DFT results

At the ωB97M-V/SMD//B3LYP-D4 level, the first TS of the aqueous WO2(OH)-OWO2OH + H3PO4 reaction (W-O bond breaking, cluster model of WO3) (4 further explicit waters, etchant at 1 mol/L, a path on which the metal first binds the new group; at this point: W-O forms) (remark: the vibrations don't confirm a saddle) shows a Wiberg bond index of the W–O bond to the leaving group of 0.84, an IAO charge on the central W atom of 2.06 e, a leaving-oxygen IAO charge of -0.82 e and a WBI(W–O, forming) of 0.07.